crystal & space group & functional & result \\
\hline
SrCuThPS2 & Cmcm & r2SCAN+rVV10 & mass density 5.74 g cm⁻³; atomization energy per atom 5.38 eV/atom \\
La3Th & Pm-3m & DFT (PBEsol) & formation energy per atom 0.06 eV/atom \\